{"compound": "dissociation of adsorbed SiH₃I into adsorbed SiH₂I and H on Mo(111)", "method": "RPBE//rev-vdW-DF2", "remark": "it probably has a faster way to split; only an estimate, as no saddle converged; a reactant or product has no intact minimum", "apparent activation barrier, referenced to the gas-phase reactant [eV]": -1.36}
{"compound": "CH₃OH* dissociation to CH₃O* and H* on the Ru(0001) surface with 1.3 preadsorbed EtCp ligands per nm²", "system": "in-plane cell area 1.59 nm²", "method": "RPBE//rev-vdW-DF2", "remark": "any barrier to entering the layer is left out", "apparent activation barrier, referenced to the gas-phase reactant [eV]": 0.83}
{"compound": "splitting of surface-bound N₂H₄ into 2 surface-bound NH₂ fragments on the (111) face of rhodium already carrying 4.0 NH per square nanometer", "system": "in-plane cell area 1.01 nm²", "method": "rev-vdW-DF2", "remark": "this method missed its lab check on clean surfaces' barriers; any barrier to entering the layer is left out", "apparent activation barrier, referenced to the gas-phase reactant [eV]": -0.78}